Simulation summary

| Formula | Symmetry | Theory | Incompressibility [GPa] |
|---|---|---|---|
| Sc6Mg2N | Fm-3m | GGA-PBEsol | 65 |
| RhCo3 | R-3m | MACE-MPA-0 (machine-learned potential) | 207 |
| spinel Ni2MnO4 | - | PET-OMat-S (machine-learned potential) | 149 |
| Ga3Co7 | C2/m | SevenNet-l3i5 (machine-learned potential) | 183 |